First-principles data

Compound & Functional & Remark & Zr-C separation at the saddle point for the dissociating bond [Å] & C···H distance in the TS geometry (bond making) [Å] & ν$_{imag}$ of the transition state (magnitude, slab frozen) [1/cm] & net adsorbate charge at the transition state from Bader analysis [e] & Zero-point energy correction to the forward activation energy [eV] \\
\hline
reaction Zr(C2H5)CpCl2* + H* → ZrCpCl2* + C2H6* on Al-terminated D023-ZrAl3(110) & rev-vdW-DF2 & the barrier may be far too high, as the path may not begin at the reactant's lowest pose; the path may not begin at the reactant's pose & 2.53 & 1.53 & 852 & -1.17 & 0.02 \\